Computed values

ordered HfSi0.5Ge0.5O4 in #21; DFT-PBE; energy of mixing from HfGeO4 and HfSiO4 in the I-4m2 structure 3.373 meV/atom